At the hybrid DFT (HSE06) level, a (110)-oriented surface of Zr3TiRh4 [P4/mmm] (6.6 Å thick film) shows a near-Fermi-level density of states (DOS, window half-width ≈ 0.2 eV) of 0.434 states/eV per atom.
At the hybrid DFT (HSE06) level, a (110)-oriented surface of CaIn2SnBi2 [Pmc2_1] (12.7 Å thick film) shows a near-Fermi-level density of states (DOS, window half-width ≈ 0.2 eV) of 0.273 states/eV per atom.
At the DFT (r2SCAN) level, a (110)-oriented surface of HfZrRuRh [F-43m] (4.6 Å thick film) shows a near-Fermi-level density of states (DOS, window half-width ≈ 0.2 eV) of 0.679 states/eV per atom.
According to DFT (r2SCAN), NiAg8 [I4/mmm] has a near-Fermi-level density of states (DOS, window half-width ≈ 0.2 eV) of 0.316 states/eV per atom.
According to DFT (r2SCAN), Cr3B2 [P4/mbm] has a near-Fermi-level density of states (DOS, window half-width ≈ 0.2 eV) of 0.706 states/eV per atom.
According to hybrid DFT (HSE06), a (10-10) film of ZrNiAuAl (approximately 11 Å thick, with Pd on the outermost Au sites) has a near-Fermi-level density of states (DOS, window half-width ≈ 0.2 eV) of 0.506 states/eV per atom.
According to DFT-PBEsol, a (110) film of MgY2Sc (about 7 Å thick, with Cd for the outermost Mg) has a near-Fermi-level density of states (DOS, window half-width ≈ 0.2 eV) of 1.735 states/eV per atom.
At the mBEEF level, a (110)-oriented surface of Cs2HgF6 [Fm-3m] (9.6 Å thick film) (remark: doubtful: the cells may be in different spin or electronic states, so their differences needn't come from the stated change) shows a near-Fermi-level density of states (DOS, window half-width ≈ 0.2 eV) of 1.119 states/eV per atom.
At the DFT-PBEsol level, a (001)-oriented surface of CaIn3Bi2 [C2/c] (8.9 Å thick film) (remark: doubtful: the cells may differ in a second way, such as a distortion that only some of them made, so their differences needn't come from the stated change) shows a near-Fermi-level density of states (DOS, window half-width ≈ 0.2 eV) of 0.346 states/eV per atom.
According to DFT (r2SCAN), a (100)-oriented surface of AuAg4In [C2/m] (13.0 Å thick film) has a near-Fermi-level density of states (DOS, window half-width ≈ 0.2 eV) of 0.265 states/eV per atom.
According to r2SCAN+rVV10, a (110)-oriented surface of WMo2Cr [P4/mmm] (4.3 Å thick film) has a near-Fermi-level density of states (DOS, window half-width ≈ 0.2 eV) of 1.021 states/eV per atom.
At the hybrid DFT (HSE06) level, a (0001)-oriented surface of Sc2Hf2Zr [R-3m] (13.0 Å thick film) shows a near-Fermi-level density of states (DOS, window half-width ≈ 0.2 eV) of 1.564 states/eV per atom.
According to HSEsol, Pd5AgZn4 [P4/mmm] has a near-Fermi-level density of states (DOS, window half-width ≈ 0.2 eV) of 0.210 states/eV per atom.
At the hybrid DFT (HSE06) level, a (110)-oriented surface of Ru4GeSi3 [P4/mmm] (8.3 Å thick film) shows a near-Fermi-level density of states (DOS, window half-width ≈ 0.2 eV) of 0.307 states/eV per atom.
At the BEEF-vdW level, AgCu3 [P4/mmm] shows a near-Fermi-level density of states (DOS, window half-width ≈ 0.2 eV) of 0.284 states/eV per atom.
At the DFT-PBEsol level, a (11-20)-oriented surface of NiCu5 [P-3m1] (6.3 Å thick film) shows a near-Fermi-level density of states (DOS, window half-width ≈ 0.2 eV) of 0.548 states/eV per atom, a degree of spin polarisation around EF of -21.54 % and a largest single-site spin moment (m_max) of 0.405 Bohr magnetons.
According to hybrid DFT (HSE06), the (001) surface of Ca3Pt4Ga2 [C2/m] (16.9 Å film) (remark: doubtful) has a near-Fermi-level density of states (DOS, window half-width ≈ 0.2 eV) of 0.365 states/eV per atom.
According to BLYP, Mg5Ni [P4/mmm] has a near-Fermi-level density of states (DOS, window half-width ≈ 0.2 eV) of 0.447 states/eV per atom.
According to DFT (r2SCAN), PdGa3Sn [P2_1/m] has a near-Fermi-level density of states (DOS, window half-width ≈ 0.2 eV) of 0.312 states/eV per atom.
At the r2SCAN+SOC level, a (110)-oriented surface of Zr2Ru3PdSi3 [Amm2] (5.3 Å thick film) shows a near-Fermi-level density of states (DOS, window half-width ≈ 0.2 eV) of 0.534 states/eV per atom.
According to r2SCAN+SOC, a (010)-oriented surface of Ta5Sn [Cmmm] (6.8 Å thick film) has a near-Fermi-level density of states (DOS, window half-width ≈ 0.2 eV) of 1.446 states/eV per atom.
At the DFT-PBEsol level, a (11-20)-oriented surface of LaIrNi2 [R3m] (8.4 Å thick film) shows a near-Fermi-level density of states (DOS, window half-width ≈ 0.2 eV) of 1.183 states/eV per atom.
At the OFR2 level, YRuRhSn [F-43m] shows a near-Fermi-level density of states (DOS, window half-width ≈ 0.2 eV) of 0.154 states/eV per atom and an avg. Fermi velocity vF of 4.001 10⁵ m/s.
According to DFT (r2SCAN), a (11-20)-oriented surface of CaScCu2Ga2 [P-3m1] (4.3 Å thick film) has a near-Fermi-level density of states (DOS, window half-width ≈ 0.2 eV) of 0.509 states/eV per atom.
According to DFT (r2SCAN), Pd4AuZn5 [P4/mmm] has a near-Fermi-level density of states (DOS, window half-width ≈ 0.2 eV) of 0.255 states/eV per atom.
According to DFT (r2SCAN), a (11-20)-oriented surface of SrZn2 [P6/mmm] (11.1 Å thick film) has a near-Fermi-level density of states (DOS, window half-width ≈ 0.2 eV) of 0.693 states/eV per atom.
At the HISS level, a (010) film of Ba4Ag2N (about 12 Å thick (on the ordered crystal's own axes), with Ca for the outermost Ba) shows a near-Fermi-level density of states (DOS, window half-width ≈ 0.2 eV) of 0.689 states/eV per atom.
According to r2SCAN+rVV10, IrNiSi [F-43m] has a near-Fermi-level density of states (DOS, window half-width ≈ 0.2 eV) of 0.389 states/eV per atom and an avg. Fermi velocity vF of 7.487 10⁵ m/s.
According to r2SCAN+SOC, the (111) surface of TiRh3 [Pm-3m] (6.6 Å film) has a near-Fermi-level density of states (DOS, window half-width ≈ 0.2 eV) of 1.159 states/eV per atom.
At the DFT-PBEsol level, a (110) film of LaAgCu (approximately 8 Å thick, indexed in the ordered unit cell, with Lu on the outermost La sites) shows a near-Fermi-level density of states (DOS, window half-width ≈ 0.2 eV) of 0.672 states/eV per atom.
At the r2SCAN+SOC level, a (010)-oriented surface of Ce2Ru2Al [Cmce] (9.9 Å thick film) shows a near-Fermi-level density of states (DOS, window half-width ≈ 0.2 eV) of 2.304 states/eV per atom.
According to hybrid DFT (HSE06), a (11-20) film of Ni2Ga2Al (approximately 8 Å thick, indexed in the ordered unit cell, with Si on the outermost Al sites) has a near-Fermi-level density of states (DOS, window half-width ≈ 0.2 eV) of 0.330 states/eV per atom.